MnCN2 (P63/mmc) | SevenNet-l3i5 (machine-learned potential) (remark: not the ground state) | enthalpy of formation: -0.08 eV per atom
PtNi3S6 (R3) | r2SCAN | enthalpy of formation: -0.38 eV per atom
GePtS3Se (Pm) | vdW-DF-cx | enthalpy of formation: -0.49 eV per atom
Co-Ni compound CoNi (Pm-3m) | mBEEF | enthalpy of formation: 0.03 eV per atom
NbPt2Ni (I4/mmm) | RPA@r2SCAN (remark: doubtful: it includes the strain energy of another functional's geometry) | enthalpy of formation: -0.62 eV per atom
CdPt4Zn3 (I4/mmm) | MACE-MPA-0 (machine-learned potential) | enthalpy of formation: -0.49 eV per atom
BaIrF6 (R-3m) | SevenNet-0 (machine-learned potential) | enthalpy of formation: -2.43 eV per atom
cobalt telluride (Co2Te) (Cmcm) | HSE06 (remark: doubtful: it includes the strain energy of another functional's geometry) | enthalpy of formation: -0.07 eV per atom
MgZn3Se3Te (R3m) | PBEsol | enthalpy of formation: -0.71 eV per atom
Sm-Cu-In compound Sm2Cu2In (Cmmm) | MACE-MPA-0 (machine-learned potential) | enthalpy of formation: -0.37 eV per atom
TaMoW6 (Cmmm) | LDA (remark: doubtful: it includes the strain energy of another functional's geometry) | enthalpy of formation: -0.04 eV per atom
Ca3SeO6 (R-3) | r2SCAN | enthalpy of formation: -2.39 eV per atom
Cd6S4SeTe (Cm) | BEEF-vdW (remark: doubtful: it includes the strain energy of another functional's geometry) | enthalpy of formation: -0.60 eV per atom
Pt-Co-Cu-Al compound PtCo2Cu2Al5 (C2/m) | MACE-MPA-0 (machine-learned potential) | enthalpy of formation: -0.48 eV per atom
Ni2AuCuSn4 (P-3m1) | r2SCAN+rVV10 | enthalpy of formation: -0.18 eV per atom
Ti-Re-Fe compound TiReFe4 (F-43m) | r2SCAN | enthalpy of formation: -0.04 eV per atom